Calculated properties

At the r²SCAN level, titanium ruthenium oxide (Ti3RuO8) (Immm) shows a Pugh's ratio B/G of 2.21, a speed of sound (longitudinal) of 8.89 km/s, a transverse acoustic velocity of 4.72 km/s, a Debye sound velocity v_D of 5.28 km/s, a θ_Debye of 718 K and a lower limit of lattice thermal conductivity of 2.1 W/(m K).
At the r²SCAN+rVV10 level, Tl2CuI2F2 (P-1) shows a conduction-band mass along the layers of 2.2 m0, an electron effective mass for density of states calculations of 3.9 m0, a conduction band effective density of states N_c at 300 K of 1.9e+20 per cm³, an energy offset of the next same-spin conduction band of 2.33 eV, a m_h* of 0.93 m0 and an effective hole mass in the layer plane of 0.65 m0.